First-principles data

Calculations on In-site Si (Si(In)) in hexagonal In1 Ni3 (space group P6_3/mmc, #194) (1 in every 6 substituted) with PBEsol yield a substitution energy of -1.25 eV.

With PBEsol+DMFT, we obtain for trigonal Cu2 Ni7 (space group P-31m, #162) a largest lasting moment of a d shell in the paramagnet of 0.328 μB, a largest instantaneous moment of a d shell of 1.025 μB and a mass enhancement of the quasiparticles of 2.215.

Calculations on the (110) tetragonal Mo5 Ta1 V4 surface (space group P4/mmm, #123) (film thickness 8.7 Å) with HSE06 yield a computed band gap of 0.00 eV.

With MS0, we obtain for the (100) tetragonal Au2 Ca2 Zn1 surface (space group P4/mbm, #127) (film thickness 3.7 Å) (remark: doubtful: it includes the strain energy of another functional's geometry) a surface energy of 0.81 J/m².

Calculations on Pb4SnSe5 (space group C2/m) with MACE-MPA-0 (machine-learned potential) yield a volume of 29.7 Å³ per atom.

Calculations on monoclinic Hf1 O6 Pb1 Sr2 (space group P2_1/c, #14) with PBEsol yield a shear modulus (Hill average) of 71.45 GPa, a Young's modulus (Hill average) of 183.7 GPa, a Poisson's ratio (Hill average) of 0.286, a longitudinal speed of sound in a polycrystal of 5.529 km/s and a transverse speed of sound in a polycrystal of 3.029 km/s.

With r²SCAN+D3(BJ), we obtain for a freestanding sheet of monoclinic S1 Se3 Sn1 Zr1 (space group Pm, #6) (thickness of 2 layers) (remark: doubtful: differences from other cells or methods may come from unequal k-meshes, smearings or other settings) a cleavage energy of 0.33 J/m².

Calculations on the (001) tetragonal Ag1 Sr4 surface (space group I4/m, #87) (film thickness 4.0 Å) with HSE06 (remark: doubtful) yield a computed band gap of 0.32 eV.

Calculations on Cs2K4I5Br (space group Amm2) with HSE06 yield a volume of 49.8 Å³ per atom.

With HISS, we obtain for the (001) orthorhombic Pt1 Si2 Zr1 surface (space group Cmcm, #63) (film thickness 7.8 Å) a work function of 4.47 eV.

Calculations on monoclinic Ge3 Si1 Ti1 W1 (space group C2, #5) with HSE06 yield a computed band gap of 0.00 eV.

Calculations on Cd-site Ga (Ga(Cd)) (site 2 of 4) in monoclinic Cd4 Ge1 Se6 (space group Cc, #9) (1 in every 16 substituted) with r²SCAN+D3(BJ) (remark: doubtful: it includes the strain energy of another functional's geometry) yield a substitution energy of 1.11 eV.